Computed values

We ran SevenNet-0 (machine-learned potential) on Au₃Cu₅Sn₈ [P3̄m1] and found that its compression modulus is 76 GPa.
When κ-alumina (-1% biaxial strain in the (001) plane) is calculated with r2SCAN meta-GGA, the calculated minimum vertical band gap is 6.113 eV. Experimentally, unstrained Al2O3 (α (sapphire), R-3c) has a band gap of 8.8 eV.
We ran DFT (PBEsol) on ZrMoN₂ [P3̄m1] (+0.5% biaxial strain in the (0001) plane) (remark: doubtful) and found that its density of states within about 0.2 eV of the Fermi energy is 0.334 states/eV per atom.
We ran SevenNet-l3i5 (machine-learned potential) on PbAgOF [P4/nmm] and found that its wavenumber of the lowest-lying optical phonon at the Brillouin zone centre (negative if imaginary) is -132.6 cm-1.
We ran PBE+U on Mn3ZnFe8O16 [R3m] and found that its unit cell dimension a is 6.084 Å and its c-axis length is 29.81 Å.
We ran r2SCAN meta-GGA on MgCdZnO₃ [Cm] (+1% biaxial strain in the (001) plane) and found that its calculated minimum vertical band gap is 1.249 eV.
We ran r2SCAN meta-GGA on BaPtSi [P213] (remark: doubtful: it includes the strain energy of another functional's geometry) and found that its enthalpy of formation is -1.05 eV/atom.
When Sr₂InNbN₄ [C2/m] is calculated with PBE0@PBE, the calculated minimum vertical band gap is 2.723 eV.
When Ba₂TiSnO₆ [P4/mmm] (-1.6% biaxial strain in the (100) plane) is calculated with DFT (PBE), the strain energy is 6.809 meV/atom and the average in-plane stress (tensile positive) is -5.135 GPa.
When Zr₃Ta₂Si₃ [P6₃/mcm] is calculated with r2SCAN meta-GGA, the enthalpy of formation is -0.82 eV/atom.
When orthorhombic zinc germanium nitride [Pna2₁] (+1.5% uniaxial strain along [010]) is calculated with DFT (PBE), the orientationally averaged effective hole mass (harmonic average) is 0.439 mₑ, the strain energy is 1.874 meV/atom and the longitudinal stress in uniaxial tension (+) or compression (−) is 3.511 GPa.
When ordered K₀.₂₅Li₀.₇₅FeF₃ [Pm] is calculated with PBE+U, the enthalpy of formation is -2.77 eV/atom.